Calculated properties

RPBE//rev-vdW-DF2 predicts that the reaction Ru(acac)3* → Ru(CH3C(O)CHC(CH2)O)(acac)2* + H* on Ru(10-15) (acac: acetylacetonate) has an activation energy from the adsorbed reactant of 0.73 eV and an apparent activation energy relative to the gas-phase reactant of -0.71 eV.